Computed values

| formula | symmetry | case | theory | remark | result |
|---|---|---|---|---|---|
| AgCoF$_{4}$ | Cmmm, #65 | Sn incorporated on the Co sublattice (SnCo), 1 in 4 | PBEsol | not the ground state | theoretical electronic gap between occupied and empty levels 0.000 eV |
| Lu2SeS | P4/mmm | - | r2SCAN+D4+SOC | - | DOS within ~0.4 eV of E$_{F}$ 0.402 states/eV per atom |